GGA-PBEsol predicts that ZnCd₅Te₆ [R3] (remark: without LO-TO splitting) has a maximum zone-center phonon frequency (no LO-TO splitting) of 167 cm⁻¹. MACE-MPA-0 (machine-learned potential) predicts that ordered PtIn₀.₂Al₀.₈ [P4/mmm] (remark: without LO-TO splitting) has a maximum zone-center phonon frequency (no LO-TO splitting) of 310 cm⁻¹. r²SCAN predicts that LaEuPo2 [P4/mmm] (remark: without LO-TO splitting) has a maximum zone-center phonon frequency (no LO-TO splitting) of 123 cm⁻¹. LDA predicts that Ge₇C [Pm] (remark: without LO-TO splitting) has a maximum zone-center phonon frequency (no LO-TO splitting) of 614 cm⁻¹.